Computed values

formula; symmetry; system; method; remark; result
HgIrBr6; C2/m; 193Ir Mössbauer spectrum; r²SCAN+rVV10; -; "QS(Ir) -1.94 mm/s; Vzz at the Ir nucleus -11.8 ×10²¹ V/m²; Ir quadrupolar asymmetry parameter ηQ 0.65"
YMn2AlC; Cmcm; -; r²SCAN + SOC; -; "orbital magnetic moment of yttrium with spins along the a axis -0.001 μB; orbital magnetic moment of manganese with spins along the a axis 0.012 μB; orbital magnetic moment of carbon with spins along the a axis -0.002 μB; Y orbital moment for magnetization along the c axis -0.003 μB; Mn orbital moment for magnetization along the c axis 0.006 μB; C orbital moment for magnetization along the c axis -0.003 μB"
Hf2ZrAuN; P4/mmm, #123; -; r2SCAN; -; "Vzz at the Au nucleus 3.62 ×10²¹ V/m²; Au quadrupolar asymmetry parameter ηQ 0.00; magnitude of e²qQ/h at the Au site 47.8 MHz; maximum gold nuclear quadrupole resonance (NQR) frequency 23.9 MHz"
La3ONS2; C2/m, #12; point defect F_S, 4i site at (0.37, 0, 0.52), under the growth conditions most favorable for the defect; r²SCAN with HSE06 band edges; further charges may be stable; formation energy with the Fermi level at midgap -0.28 eV
LaCo6Si4; P-6m2; -; r²SCAN + SOC; -; "magneto-crystalline anisotropy energy density K_MCA 0.043 MJ/m³; magnetic anisotropy energy (MAE) 0.013 meV per magnetic atom"
TiIr4Zn2Sn; P4/mmm, #123; -; r2SCAN; -; "Vzz at the Ir nucleus 11.3 ×10²¹ V/m²; Ir quadrupolar asymmetry parameter ηQ 0.19"
K3Fe2O4; Fdd2, #43; -; r²SCAN+U; -; "√⟨u²⟩ per Cartesian component for K at 0 K 0.060 Å; √⟨u²⟩ per Cartesian component for Fe at 0 K 0.043 Å; √⟨u²⟩ per Cartesian component for O at 0 K 0.064 Å"
La2MnIr3; R-3m, #166; -; r²SCAN + SOC; -; "orbital magnetic moment of lanthanum with spins along [0.85 −0.85 1] 0.002 μB; orbital magnetic moment of manganese with spins along [0.85 −0.85 1] 0.024 μB; orbital magnetic moment of iridium with spins along [0.85 −0.85 1] -0.005 μB; orbital magnetic moment of lanthanum with spins along [1 −1 −0.53] -0.013 μB; orbital magnetic moment of manganese with spins along [1 −1 −0.53] 0.053 μB; orbital magnetic moment of iridium with spins along [1 −1 −0.53] 0.009 μB"
La3CoGa2; C2/c, #15; -; r2SCAN; -; C46 2.4 GPa
Ba2Ni2In; C2/m, #12; -; r²SCAN+rVV10; -; mean atomic volume 31.6 A^3/atom
CsAuSe2S; C2/c, #15; 197Au Mössbauer effect; r²SCAN+rVV10; -; "QS(Au) -5.16 mm/s; Vzz at the Au nucleus -48.6 ×10²¹ V/m²; Au quadrupolar asymmetry parameter ηQ 0.07"
amorphous TiO2; -; interstitial C, mean over sites; HSE06; "this method missed its lab check; a learned potential made the glass; only 3 of 6 sites gave a value"; "vertical level position in the gap measured from EV, charge change +1 to +2 2.51 eV; vertical trap depth below the conduction band edge for q = +1 → +2 1.74 eV; vertical level position in the gap measured from EV, charge change 0 to +1 1.83 eV; vertical trap depth below the conduction band edge for q = 0 → +1 2.42 eV"
La4RuCd; F-43m, #216; -; r2SCAN; -; number of interstitial electrons per formula unit 0.10
BaGa2Si2O8; C2/c, #15; point defect Sn_Ga, Wyckoff site 8f, x = 0.08, y = 0.12, z = 0.53; r²SCAN with HSE06 band edges; -; "number of singly occupied orbitals in the +1 charge state 0.00; number of singly occupied orbitals in the 0 charge state 1; number of singly occupied orbitals in the -1 charge state 0.00"
Cmcm TaB(010) on Fm-3m Rh(111); -; -; r²SCAN+rVV10; -; "ideal work of separation (W_sep) 5.82 J/m2; minimum interfacial distance 2.09 Å; junction contact potential -0.28 eV"
Li2MgPaS4; I-4m2, #119; -; r2SCAN; -; "Pa 6d orbital occupancy per atom 2.5; Pa 5f orbital occupancy per atom 1.9; normalized first moment of the occupied Pa 5f projected density of states about the VBM -1.39 eV; S 3p orbital occupancy per atom 4.9; normalized first moment of the occupied S 3p projected density of states about the VBM -3.72 eV"
Ba2ZnV2O8; P2_1/c, #14; r2SCAN-optimized structure; G0W0@HSE06; -; computed direct band gap 6.10 eV
La2ZrS5; Pnma, #62; -; r²SCAN + SOC; -; "undoped electrical conductivity over relaxation time along the a axis at 600 K 2.6e-06 ×10¹⁸ per Ω m s; intrinsic σ/τ along b at 600 K 4.5e-06 ×10¹⁸ per Ω m s; undoped electrical conductivity over relaxation time along the c axis at 600 K 4.5e-06 ×10¹⁸ per Ω m s"
2D heterostructure HfSe3/PbI2; -; -; HSE06 with a spin-orbit shift; -; "computed band gap Eg of PbI2 2.450 eV; computed band gap Eg of HfSe3 1.053 eV"
1L-MoSe2 supported on W(111); -; -; r²SCAN+rVV10; -; E_vac(with sheet) − E_vac(without sheet) 0.196 eV
ZnWO3F2; Cmcm, #63; point defect W_Zn; r²SCAN with HSE06 band edges; further charges may be stable; "trap level Et − Ev (4+/3+) 2.98 eV; trap depth Ec − Et (4+/3+) 2.06 eV; trap level Et − Ev (3+/2+) 3.62 eV; trap depth Ec − Et (3+/2+) 1.42 eV; trap level Et − Ev (2+/+) 3.86 eV; trap depth Ec − Et (2+/+) 1.18 eV"
YVO4; Cmcm, #63; point defect Nd_Y, defect formation energy minimized over growth conditions; r²SCAN with HSE06 band edges; further charges may be stable; formation energy with the Fermi level at midgap 0.83 eV
RbTi2Br9; P2/c, #13; point defect H_i; DD-RSH-CAM; -; "trap level Et − Ev (+/0) 1.84 eV; trap depth Ec − Et (0/-) 1.56 eV"
Ba2MnCrO6; C2/m, #12; -; r²SCAN + SOC; -; "Mn orbital moment for magnetization along the b axis -0.008 μB; Cr orbital moment for magnetization along the b axis -0.030 μB; orbital magnetic moment of manganese with spins along [−0.78 0 1] -0.011 μB; orbital magnetic moment of chromium with spins along [−0.78 0 1] -0.022 μB"
CaY3Ir; P2_1/m, #11; 193Ir Mössbauer effect; r2SCAN; -; "QS(Ir) -3.76 mm/s; Vzz at the Ir nucleus -23.4 ×10²¹ V/m²; Ir quadrupolar asymmetry parameter ηQ 0.51"
Gd3NpO4Br4; Amm2; -; HSE06; -; computed Eg (monolayer) 3.26 eV
Ge5Te6; R-3m, #166; -; r²SCAN+rVV10; -; "first (lowest) plasmon energy 16.80 eV; bandwidth of hyperbolic dispersion 0.00 eV"
Ba2MgAsP; Cmc2_1, #36; -; HSE06 + SOC; -; "undoped thermopower at 600 K with ∇T along a -348 μV/K; intrinsic Seebeck coefficient along the b axis at 600 K -354 μV/K; intrinsic Scc(600 K) -350 μV/K"
2D heterostructure Bi2Te3/Sb2Te2Se; -; -; r²SCAN+rVV10 with HSE06 band edges; "unreliable, as it has next to no gap; this method failed a lab check: barrier for holes"; VBO (Sb2Te2Se relative to Bi2Te3) 0.386 eV
Bi10Mo3O24; C2, #5; free carriers (electrons); r²SCAN + SOC; The electrons are so heavy that they may hop rather than move in bands, which the calculation assumes; highest power factor normalised by the relaxation time at 900 K 6.8 ×10¹⁰ W/(m K² s)
TaN on InP(001); -; -; r2SCAN; -; specific interfacial energy 0.93 J/m2
Ti2AuB2; Cmmm, #65; -; r2SCAN; -; "magnitude of e²qQ/h at the Au site 175 MHz; maximum gold nuclear quadrupole resonance (NQR) frequency 91.9 MHz; B quadrupolar asymmetry parameter ηQ 0.22"